## Nb2Cu3Ag in P-6m2
MACE-MPA-0 (machine-learned potential) results
Γ-point frequency of the computational cell's topmost phonon branch: 233.7 cm-1
ΔE_mix vs. P6/mmm NbCu₂ and P6/mmm NbAg₂: 35.02 meV atom⁻¹

## trigonal CsKBaMnBr₆ in P3m1
MACE-MPA-0 (machine-learned potential) results
Γ-point frequency of the computational cell's topmost phonon branch: 168.1 cm-1

## orthorhombic HfCoZnIn in Imm2
DFT-r2SCAN results
Γ-point frequency of the computational cell's topmost phonon branch: 209.9 cm-1

## rhombohedral CdInGaSiO₆ in R3
DFT-HSE06 results
Γ-point frequency of the computational cell's topmost phonon branch: 734.4 cm-1
ΔE_mix vs. R3 CdIn₂SiO₆ and R3 CdGa₂SiO₆: -22.30 meV atom⁻¹

## hexagonal CaAu₃Al₂ in P6/mmm
DFT-PBEsol results
Γ-point frequency of the computational cell's topmost phonon branch: 352.7 cm-1

## orthorhombic Sc₂SeSCl₂ in Pmm2
r²SCAN+D3(BJ) results
Γ-point frequency of the computational cell's topmost phonon branch: 337.4 cm-1
ΔE_mix vs. Pmmn ScSCl and Pmmn ScSeCl: 9.632 meV atom⁻¹

## orthorhombic AlOCl in Pmmn
rVV10 results
Γ-point frequency of the computational cell's topmost phonon branch: 779.6 cm-1

## orthorhombic Sr₂CuAg₃Te₄ in C222
DFT-HSE06 results
Γ-point frequency of the computational cell's topmost phonon branch: 134.2 cm-1
ΔE_mix vs. I4/mmm SrAg₂Te₂ and I4/mmm SrCu₂Te₂: 13.85 meV atom⁻¹